Calculated properties

## C₃Nb₂Ta (Immm)
DFT (r2SCAN) results
volume: 11.2 Å3/atom